formula; space group; system; theory; energy of a vacancy of Fe with the RPA's correction [eV]
Fe2VAl; I4/mmm; neutral iron vacancy; r²SCAN with the RPA's correction; 1.73